HSE06 hybrid DFT run on Ruddlesden–Popper Sr3Ti2O7, Cd_Ti, 1 out of 8 finished: calculated E_gap (HOMO-LUMO) = 0.000 eV
HSE06 hybrid DFT run on TaNbP2 (tantalum niobium phosphide) in C2 finished: calculated E_gap (HOMO-LUMO) = 0.000 eV
r2SCAN+rVV10 run on Cu2ZnGeTe4 in I-4 finished: calculated E_gap (HOMO-LUMO) = 0.042 eV
DSH run on intermetallic Cs5CuBi2 in R-3m, V_Bi^0, 32-atom supercell finished: calculated E_gap (HOMO-LUMO) = 0.615 eV, total magnetic moment per cell = 1 Bohr magnetons, largest local spin magnetic moment μ_spin = 0.064 Bohr magnetons
HISS run on antiperovskite Sr3NBi, Ge_N, 1 out of 7 finished: calculated E_gap (HOMO-LUMO) = 0.525 eV
HSE06 hybrid DFT run on enargite Cu3AsS4, Te_S (site 2 of 3), 1 out of 16 (remark: doubtful: the result may owe much to the strain of another method's geometry) finished: calculated E_gap (HOMO-LUMO) = 0.692 eV
rMS-RPBEl run on Ga3B2P5 in R3m, V_B^0 (site 2 of 2), 30-atom supercell finished: calculated E_gap (HOMO-LUMO) = 0.000 eV
HSE06 hybrid DFT run on InAlO2 (indium aluminum oxide) in R-3m finished: calculated E_gap (HOMO-LUMO) = 0.037 eV
DFT-LDA run on Li12Nb4PO13 in P1 finished: calculated E_gap (HOMO-LUMO) = 0.000 eV
HSE06+D3(BJ) run on Hf3Zr2SSe9 in P3m1, Sb_Se (site 1 of 9), 1 out of 36 finished: calculated E_gap (HOMO-LUMO) = 0.000 eV
TPSSh run on stannite Cu2HgSiTe4, Ir_Cu, 1 out of 8 finished: calculated E_gap (HOMO-LUMO) = 0.000 eV
DFT (PBEsol) run on LaPS in Pnma, Si_P, 1 out of 8 finished: calculated E_gap (HOMO-LUMO) = 0.000 eV